monoclinic IGZO (P2/m), Ga-on-Zn antisite paired with a Zn vacancy (Ga$_{\mathrm{Zn}}$–V$_{\mathrm{Zn}}$), Ga and Zn ordered in rows, charge 0, spin 1/2, about Cs symmetry, nucleus: In with 6 O at 2.12 to 2.22 Å, 2.22 Å from the atom with the most spin | DD-PBE0 on HSE06 geometries (remark: this charge is never the stable one) | ¹¹⁵In nuclear quadrupole coupling constant 150 MHz | Voronoi spin population of the atom -0.005 electrons
bixbyite In2O3 (Ia-3), Fe on In's site, charge 0, spin 5/2, on the In site with 6 O at a mean 2.19 Å, about C2 symmetry, nucleus: In with 6 O at 2.17 to 2.21 Å, 3.8 Å from the atom with the most spin, mean of 2 alike | DD-PBE0 on HSE06 geometries | ¹¹⁵In nuclear quadrupole coupling constant 149 MHz | Voronoi spin population of the atom 0.002 electrons